Calculated properties

## hexagonal C2 Sn1 Ta4 Zn1 (space group P$\bar{6}$m2)
RPA@r²SCAN results
formation energy: -0.4 eV per atom

## Pb2Se3 (space group R-3m)
LDA results
formation energy: -0.3 eV per atom

## orthorhombic hydrogen iodide (space group Pnma)
RPA@r²SCAN results
formation energy: -0.1 eV per atom

## Ti2PtSiGe (space group I4/m)
PET-OMat-S (machine-learned potential) results
formation energy: -0.8 eV per atom